Calculated properties

With r2SCAN molecular dynamics, we obtain for the Te primary knock-on atom (PKA) in Sb2Te3 (tetradymite structure, bonded to 3 Sb, 140-atom cell at 0 K, at r2SCAN+rVV10's lattice, kicked along [-0.48 1 -0.52 -0.01], 46° from pointing at a bonded neighbour, on a line that passes 0.2 Å from the Te atom 4.3 Å ahead, one trajectory after a recoil of 14.3 eV) a residual Sb vacancy count of 0.00, a residual Te vacancy count of 1, a number of surviving interstitials, off-site atoms and antisites of 2, a like-atom replacement count of 1 and a final PKA distance d_final from its starting site of 4.0 Å.